| crystal | symmetry | system | functional | remark | summed spin population Σρ(Mn) [electrons] | summed spin population Σρ(Si) [electrons] |
|---|---|---|---|---|---|---|
| diamond cubic Si | Fd-3m | Mn on Si's site, charge 0, spin 3/2, about C3v symmetry | HSE06 | may be spin-contaminated | 4.17 | -1.17 |